When magnesium ditantalate [P4_2/mnm] is calculated with DFT (r2SCAN), the formation enthalpy is -3.15 eV atom⁻¹.